Computed values

Crystal, Space group, System, Functional, Remark, Result
amorphous InGaZnO4 (cooled at 3 K/ps), -, "Ga atom (bonded to 4 O; to 5 O without the defect; 2.41 Å from the defect) at interstitial H (charge +1; as a hydroxyl; nearest metals Ga at 2.4 Å, Zn at 2.5 Å, In at 2.6 Å, In at 3.1 Å and Zn at 3.1 Å)", DFT-r2SCAN, such values missed their lab check; a learned potential made the glass, gallium-71 quadrupolar coupling C_Q 25.4 MHz; electric field gradient asymmetry parameter 0.32
monoclinic HfO2, P21/c, "C on O's site next to Zr on Hf's site, charge +1, spin 1/2, on the O site with 3 Hf at a mean 2.08 Å, about C1 symmetry, nucleus: Hf with 7 O at 2.05 to 2.24 Å, 2.99 Å from the atom with the most spin", DD-PBE0 on HSE06 geometries, the isotropic part lacks core polarization, A_iso(¹⁷⁷Hf) 7.74 MHz; ¹⁷⁷Hf dipolar HFC A_dip (A∥ = A_iso + 2A_dip) 1.00 MHz
(0001)-oriented SiC (4H polytype) with one OH bonded to each uppermost silicon atom, -, "band of the Si-O stretch of OH bonded to Si (the higher in wavenumber of 2 such; one mode per cell) at the reacting site before the step O-H* + MoO2Cl2 → O-MoO2Cl* + HCl, 1.0 nm² cell", rev-vdW-DF2, an idealized termination, mean internuclear distance r of the bonds taking part in the stretch 1.670 Å
rutile SnO2, #136, "Ga incorporated on the Sn sublattice (Ga_Sn), charge +1, no free-carrier scattering, 1e20 defects/cm³", r2SCAN + T-matrix and Boltzmann transport, this method missed its lab check on dopants that give free carriers; the defect's scattering is probably a little low, mean defect-induced phonon scattering rate at 1.5 THz 2.4 ns⁻¹; mean defect-induced phonon scattering rate at 2 THz 9.6 ns⁻¹; mean defect-induced phonon scattering rate at 3 THz 67 ns⁻¹; mean defect-induced phonon scattering rate at 4 THz 69 ns⁻¹; mean defect-induced phonon scattering rate at 6 THz 100 ns⁻¹; mean defect-induced phonon scattering rate at 8 THz 99 ns⁻¹
hexagonal La2O3, P-3m1, "Ge on La's site next to a vacancy of O, charge 0, spin 1/2, on the O site with 4 La at a mean 2.39 Å, about Cs symmetry, nucleus: La with 7 O at 2.40 to 2.74 Å, 5.59 Å from the atom with the most spin", PBEsol on HSE06 geometries, this charge is never the stable one, Voronoi spin population of the atom 0.003 electrons
(101)-oriented alpha-cristobalite SiO2 with 4.9 Q3 Si-OH surface sites per nm², -, "band of the Si-O stretch of O bonded to Mg and Si (one mode per cell) at the reacting site after the step Mg-O-H* + HfCl4 → Mg-O-HfCl3* + HCl (earlier: MgCp2 binds at O-H and loses Cp as CpH, then H2O replaces the grafted group's Cp with OH, releasing CpH), 1.6 nm² cell", rev-vdW-DF2, the product may have lower forms, mean internuclear distance r of the bonds taking part in the stretch 1.582 Å
"IrCl3* on Al-precovered Ir(111), 11.6 Al nm⁻²", -, 1.03 nm² cell, r2SCAN+rVV10//rev-vdW-DF2, the same calculation in rev-vdW-DF2 missed its lab check on clean surfaces; an adsorbed state may be short-lived; it may split as it lands; the search may have missed a lower arrangement of the layer, E_ads (negative if bound) -6.17 eV
"Be and Ge co-doped wurtzite AlN (25% and 25% of cation sites, respectively)", -, "stress-free, one quasi-random Al24Be12Ge12N48 cell, uniform polarization reversal through the layered hexagonal structure", DFT-r2SCAN, the same calculation in r2SCAN+rVV10 missed its lab check; real films switch at far lower fields, "intrinsic coercive field for forward switching, from the steepest slope of the energy path 37.1 MV/cm; intrinsic switching field from the maximum slope of the energy path, backward 37.2 MV/cm"